First-principles data

bare copper(111), reaction [Cl]* + Hf(NMe2)4 → NMe2* + [Cl]Hf(NMe2)3 (Hf(NMe2)4 = tetrakis(dimethylamido)hafnium) at a full inhibitor layer of trichloro(propyl)silane (bound by Si(nPr)Cl3 → SiC3H7Cl2* + Cl*; 2.0 per nm²), 1.48 nm² cell, gas at 10 Pa
functional: transition-state theory on rev-vdW-DF2//r2SCAN+rVV10
remark: not checked against measurements; from a constrained structure, not a true saddle; with estimated vibrations
log10 of the rate constant of the reaction from the adsorbed state in s⁻¹ (250 °C): -0.8

amorphous SiO2 with 4.1 Si-CH3 per nm², C atom (in a molecule with no bond to the surface; bonded to 3 H and C; one of 4 alike) of intact adsorbed Zr(NEtMe)4, coverage 0.69 per nm²
functional: PBEsol ΔSCF on r2SCAN+rVV10 geometries
remark: not checked against measurements; one small patch, and a learned potential made the glass
core-level C 1s binding-energy shift (relative to C bonded to 3 H and C in gaseous Zr(NEtMe)4): -0.84 eV

HfO2:Mn (Pca2₁, 9.38% cation-site substitution, 4.69% of O sites vacant for charge balance), stress-free, one quasi-random Hf29Mn3O61 cell
functional: r2SCAN+rVV10
remark: the polar phase is strongly distorted; linear only in small fields
mean static permittivity (at fixed strain): 28.8
static permittivity along the long axis a (at fixed strain): 20.4
static permittivity along b (at fixed strain): 25.1
static permittivity along the polar axis c (at fixed strain): 41.0

reaction AlH(CH3)2* → AlH(CH3)* + CH3* on Al/Ni-terminated NiAl(110) precovered with 8.5 CO per nm², 0.94 nm² cell
functional: r2SCAN+rVV10//rev-vdW-DF2
remark: the same calculation in rev-vdW-DF2 missed its lab check on clean surfaces' barriers; any barrier to entering the layer is left out
energy of the transition state relative to the gas-phase reactant: -0.48 eV

loss of one Cl atom from adsorbed SiH2Cl to the Co/Si-terminated CoSi(100) surface, leaving SiH2* and Cl*
functional: harmonic transition-state theory on optB88-vdW//rev-vdW-DF2
remark: the same calculation in rev-vdW-DF2 missed its lab check on barriers
log10 of the forward rate constant in s⁻¹ (200 °C): 11.6
log10 of the forward rate constant in s⁻¹ (300 °C): 11.8
log10 of the forward rate constant in s⁻¹ (400 °C): 11.9
log10 of the backward rate constant in s⁻¹ (300 °C, per site at unit coverages): 12.8

diamond cubic Si (space group Fd-3m), nearest-neighbor Al_Si–Na_i pair, charge 0, atom: Si with 3 Si at 2.34 to 2.41 Å, 1 Al at 2.50 Å and 1 Na at 2.77 Å, 2.5 Å from the defect
functional: PBEsol ΔSCF on r2SCAN geometries
remark: such values missed their lab check; one k-point can split like atoms by about 0.3 eV; the frozen core may make Si's shifts 10 to 20% too large
core-level Si 2p binding-energy shift (relative to the perfect crystal): -0.38 eV

InGaZnO4 (amorphous), O atom (bonded to 1 In, 1 Ga and 1 Zn; 3.15 Å from the defect) at an O vacancy holding one H (charge +1; as H on metal; the missing O was bonded to 2 In and 2 Zn; nearest metals Zn at 1.9 Å, In at 2.0 Å, In at 2.4 Å, Zn at 2.5 Å and Zn at 3.8 Å)
functional: HSE06 on r2SCAN geometries
remark: such values missed their lab check; a learned potential made the glass
quadrupole coupling C_Q of ¹⁷O: 5.26 MHz

Al(EtCp)Cl2 adsorbed on Al-terminated RuAl(100)
functional: detailed balance with unit sticking on rev-vdW-DF2
remark: this method missed its lab check on binding energies
log10 of the desorption rate constant in s⁻¹ (200 °C): -7.7
log10 of the desorption rate constant in s⁻¹ (300 °C): -3.0
log10 of the desorption rate constant in s⁻¹ (400 °C): 0.2